reaction Ir(MeCp)(cod)* → Ir(MeCp)* + cod* on Ir(111) precovered with 7.4 O per nm², 1.61 nm² cell, cod: 1,5-cyclooctadiene | harmonic transition-state theory on rev-vdW-DF2 (remark: this method missed its lab check on clean surfaces' barriers; includes a transfer of charge that depends on the cell, and is probably overstated; DFT didn't follow the whole path; may be too fast, as any rise to the separated fragments isn't counted) | log10 k_fwd (s⁻¹) at 200 °C: -5.4 | log10 k_fwd (s⁻¹) at 300 °C: -2.0 | log10 k_fwd (s⁻¹) at 400 °C: 0.3
O/Ge(100) at a coverage of 18.8 nm⁻² (substrate initially bare with p(2×2) buckled dimers), recoil ejection of GeO from the surface, kick along the outward normal to the group GeO as a whole with ligands that it shared with its neighbours, which has 3 Ge-O and 1 O-Ge bonds to the surface and whose Ge lies 1.11 Å below the highest atom, 1.28 nm² cell at 0 K, one trajectory after a recoil of 18.21 eV | r2SCAN molecular dynamics | PE gain (t = 100.11 fs): 12.61 eV | PE gain (t = 134.23 fs): 12.29 eV | PE gain (t = 181.9 fs): 13.10 eV
α-cristobalite SiO₂(101) with 4.9 × 10¹⁴ NH₂ cm⁻², etch step (*O)3Si(NH2) + HF(g) + HF(g) → (*O)3SiF + HF(g) + NH3(g) (HF replacing NH2, with a second HF as the proton's relay), 1.63 nm² cell | transition-state theory on RPBE//r2SCAN+rVV10 (remark: r2SCAN+rVV10 missed its lab check on barriers; the surface is metastable, as it has a lower form) | log10 k (k in s⁻¹, reaction from the adsorbed state, 25 °C): -3.5 | log10 k (k in s⁻¹, reaction from the adsorbed state, 250 °C): 3.7 | log10 k (k in s⁻¹, reaction from the adsorbed state, 600 °C): 7.6
Al migration in bulk fcc Rh | RPBE (remark: the same calculation in r2SCAN missed its lab check) | Q = E_f + E_m (E_f = 0 if no defect must form): 3.21 eV
gaseous Al(NH2)3, name: triamidoaluminium | binary-encounter-Bethe (BEB) theory on G0W0 levels//ωB97X-D3(BJ) (remark: not checked against measurements) | electron kinetic energy at the ionisation cross-section peak (E_peak): 72 eV
rock-salt ZrN (space group Fm-3m), Pd on Zr's site | DFT (PBEsol) (remark: not checked against measurements) | lowest principal value of the force dipole tensor (positive when it dilates the crystal): 2.3 eV | intermediate principal elastic dipole component (sign convention: positive = expansive): 3.3 eV | highest principal component of the elastic dipole tensor, P_max (positive for expansion of the host): 6.1 eV
near-interface N_O in an a-Al₂O₃/a-InGa₃Zn₂O₈ stack, 1.1 Å into the amorphous InGa3Zn2O8 from interface 1, at a site bonded to 2 Ga + 1 In | HISS (remark: one site in one model; shallow levels aren't counted; includes a wider rearrangement of the stack; a more oxidized form may be more stable; its depth differs with its charge) | q(E_F = E_VBM), a-InGa₃Zn₂O₈: 5 e | charge state of lowest formation energy at the conduction band minimum of amorphous InGa₃Zn₂O₈: -1 e
regular C-C bond plus F near the SiO₂-on-4H-SiC interface, polar faces, model 4, 1.1 Å into the 4H-SiC from interface 1, the Si face, (0001), of 4H-SiC against SiO2 | HISS (remark: one site in one model; the passivant doesn't stay bonded at the defect; the defect moves or rebonds away from this site; its depth differs with its charge; the same calculation in HSE06 missed its lab check) | thermodynamic charge-state transition energy (+1/-1) measured from the valence band top of 4H-SiC: 1.57 eV